Q: What does PBE+D3(BJ) give for ordered Ga2S1.5Se1.5 (No. 10)?
A: The ρ_calc is 4.971 g/cm3, the mean nearest-neighbor separation is 2.452 Å, the length of lattice vector a is 6.291 Å, the lattice parameter b is 3.615 Å, the c lattice constant is 8.989 Å and the angle β between the conventional lattice vectors a and c is 90.29 deg.

Task: estimate the PBEsol result for wurtzite GaSb (P63mc).
Answer: ρ_calc 5.573 g/cm3, mean nearest-neighbor separation 2.643 Å, length of lattice vector a 4.309 Å, c lattice constant 7.097 Å and shortest interatomic distance involving Ga 2.643 Å
When GaSb (sphalerite, F-43m) is measured, the density is 5.619 g/cm³.

Task: estimate the r2SCAN result for Ga4Zn3Mg3N8 (No. 5).
Answer: ρ_calc 5.186 g/cm3, mean nearest-neighbor separation 1.981 Å, length of lattice vector a 11.07 Å, lattice parameter b 6.797 Å, c lattice constant 5.621 Å and angle β between the conventional lattice vectors a and c 92.24 deg

Q: What does PBEsol give for InGaAsBi (R3m)?
A: The ρ_calc is 6.515 g/cm3, the mean nearest-neighbor separation is 2.572 Å, the length of lattice vector a is 4.390 Å, the c lattice constant is 21.46 Å and the mean bond length between the Bi site and its 4 nearest neighbours is 2.757 Å.

Q: What does PBEsol give for rock-salt LaAs (Fm-3m) (+1.5% uniaxial strain along [110])?
A: The ρ_calc is 6.189 g/cm3, the mean nearest-neighbor separation is 3.052 Å, the shortest As–X distance (X in the first shell) is 3.052 Å, the longest As bond length in the first coordination shell is 3.066 Å and the ⟨ε⊥⟩ is -0.440 %.

Q: What does PBE give for Mn6SiGeC2 (No. 123)?
A: The ρ_calc is 7.055 g/cm3, the mean nearest-neighbor separation is 2.037 Å, the length of lattice vector a is 3.766 Å, the c lattice constant is 7.539 Å and the mean bond length between the Si site and its 12 nearest neighbours is 2.641 Å.

Q: What does PBE give for ordered InSb0.5As0.5 (No. 115)?
A: The ρ_calc is 5.364 g/cm3, the mean nearest-neighbor separation is 2.749 Å, the length of lattice vector a is 4.539 Å, the c lattice constant is 6.404 Å and the mean bond length between the Sb site and its 4 nearest neighbours is 2.839 Å.

Task: estimate the PBEsol result for BiAu2 (No. 194).
Answer: ρ_calc 15.71 g/cm3, mean nearest-neighbor separation 2.869 Å, length of lattice vector a 5.064 Å, c lattice constant 5.738 Å and mean bond length between the Bi site and its 11 nearest neighbours 3.095 Å
In the lab, BiAu2 (maldonite (Cu2Mg type), Fd-3m) shows a density of 15.891 g/cm³ (298 K, X-ray diffraction).